MnFeBi (P$\bar{6}$2m) by PET-OMat-S (machine-learned potential) => volume 18 Å³/atom